DFT results

Within r2SCAN+rVV10, a top Zr atom (originally bonded to 6 F) carrying 4 HCOO (the surface has 4 F fewer) on β-ZrF$_4$ (100) surface (cell area 1.54 nm²) (remark: a state may be metastable) is found to have a Bader charge of the Zr atom of 2.90 e, a total Bader charge of the ligands of -2.64 e, an outward displacement of the Zr atom of 0.13 Å, a length of the Zr atom's shortest bond to the surface of 2.09 Å and a number of the Zr atom's remaining bonds to the surface of 5. A top Zr atom (originally bonded to 6 O) carrying 3 Me2amd (the surface has 3 H on its O atoms; Me2amd = N,N'-dimethylacetamidinate) on bare monoclinic ZrO2(-111) (1.33 nm² cell) was studied in r2SCAN+rVV10 (remark: a state may be metastable; crowded by its periodic images), where its Bader charge of the Zr atom equals 2.57 e, its total Bader charge of the ligands equals -1.92 e, its outward displacement of the Zr atom equals 1.87 Å, its length of the Zr atom's shortest bond to the surface equals 1.94 Å and its number of the Zr atom's remaining bonds to the surface equals 3. A top Zr atom (originally bonded to 6 F) carrying 2 CH3 (the surface has 2 F fewer) on amorphous ZrF4 (1.39 nm² cell) was studied in r2SCAN+rVV10 (remark: one site of one small amorphous model), where its Bader charge of the Zr atom equals 2.54 e, its total Bader charge of the ligands equals -0.93 e, its outward displacement of the Zr atom equals 0.16 Å, its length of the Zr atom's shortest bond to the surface equals 2.15 Å and its number of the Zr atom's remaining bonds to the surface equals 5.